F2 N1 Nb1 in P-3m1 by r²SCAN+rVV10 → ΔEf -2.26 eV atom⁻¹
In3 P2 in P-4m2 by r²SCAN+rVV10 → volume 25.7 Å^3/atom
F1 Rb3 S2 in P6_3/m by r²SCAN+rVV10 → bulk modulus 22 GPa
Mo1 O7 Y2 in P2_1/c by r²SCAN+rVV10 → largest local moment 0.64 Bohr magnetons, magnetisation μ0M 0.00 T, energy by which FM order is favored over the best competing order -2 meV per magnetic atom
B3 Pd4 Zr3 in P321 by r2SCAN → density 8.70 g/cm3, atomisation energy per atom 5.92 eV atom⁻¹, electronic density of states at the Fermi level N(EF) 0.319 per eV per atom
Ni1 Si1 V1 (20-21) in P-62m by r2SCAN → surface energy 2.48 J/m²
Cu1 F12 Nb2 in P-1 by r²SCAN+U → volume 13.9 Å^3/atom
Cu3 Mo1 O6 in Pa-3 by r2SCAN → volume 11.6 Å^3/atom
CaY2HfSe6 in R3 by r2SCAN → net spin moment 0.00 Bohr magnetons per atom
Co1 O2 Zn1 in P3m1 by r²SCAN+U → density 5.46 g/cm3, decomposition energy ΔEd (compound minus competing phases) 5 meV/atom
Fe12 Ga5 Ge1 V6 in Pmmm by PBEsol+DMFT at 600 K with a fixed double counting, paramagnetic → charge gap of the paramagnetic DMFT solution 0.0 eV, m*/m_band (DMFT) 1.62, DMFT electronic specific heat coefficient per formula unit 66.1 mJ/(mol K²), largest instantaneous local magnetic moment along one axis from DMFT 1.77 Bohr magnetons, largest persistent on-site moment along one axis in the paramagnetic DMFT solution 0.36 Bohr magnetons
TaTcOsGe in F-43m by HSE06 with spin-orbit coupling → bandgap calculated using HSE06 with SOC 0.00 eV, signed inversion gap at the HSE06 level (positive if normal, negative if inverted) -0.17 eV
BiFe3O6 in P212121 by r²SCAN+U+rVV10 → volume 11.3 Å^3/atom
B1 F4 O44 P1 Pt12 S10 in P2 by r2SCAN → volume 13.7 Å^3/atom
FeCoB in Fmmm, (011) surface by PBEsol → work function φ 4.62 eV
Mg4Ni2GeO8 in I4/mmm by r²SCAN+U → ΔEf -2.38 eV atom⁻¹
Li1 N4 Si3 in Cm by r2SCAN → ΔEf -1.15 eV atom⁻¹
In1 Mo1 N2 in P6_3/mmc by r2SCAN → ΔEf -0.08 eV atom⁻¹
As1 Ca3 N1 in Pm-3m by r²SCAN+rVV10 → density 3.30 g/cm3, decomposition energy ΔEd (compound minus competing phases) 6 meV/atom, atomisation energy per atom 4.22 eV atom⁻¹
Bi2 Fe4 O9 in Pbam by r2SCAN → density 6.41 g/cm3, decomposition energy ΔEd (compound minus competing phases) -1 meV/atom, atomisation energy per atom 4.81 eV atom⁻¹; vs measured: density = 6.51 g/cm³ (orthorhombic, ceramic)
Cs1 I1 Te3 in P2_1 by r2SCAN → calculated min. direct gap 0.95 eV
Lu2 O5 Ti1 in Pnma by r²SCAN+U → density 8.07 g/cm3
divanadium trioxide in P-1 by r²SCAN+U → ΔEf -2.49 eV atom⁻¹; vs measured: V2O3 (rhombohedral, R-3c): formation enthalpy = -1219.6 kJ/mol, or -2.5281 eV/atom (298 K)
Se5 V3 in P-1 by r²SCAN+rVV10 → density 5.70 g/cm3, decomposition energy ΔEd (compound minus competing phases) 6 meV/atom, atomisation energy per atom 4.50 eV atom⁻¹, electronic density of states at the Fermi level N(EF) 0.26 per eV per atom